crystal & space group & system & functional & theoretical electronic band gap [eV] \\
\hline
KBe4As3 & P4/mmm & - & DFT-r2SCAN & 0.8 \\
Pt$_{5}$Cd & C2/m, no. 12 & with the lattice vectors of Pt$_{5}$Zn & DFT-HSE06 & 0.0 \\